First-principles data

diamond cubic Si, complex of a C interstitial and Au on a lattice site, charge -2, spin 1/2, about Cs symmetry, nucleus: Si with 1 C at 1.81 Å and 3 Si at 2.34 to 2.42 Å, 1.81 Å from the atom with the most spin; hybrid DFT (HSE06) (remark: the isotropic part lacks core polarization); principal ²⁹Si hyperfine value (smallest in size): 28.2 MHz; principal ²⁹Si hyperfine value (middle in size): 30.1 MHz; principal ²⁹Si hyperfine value (largest in size): 30.1 MHz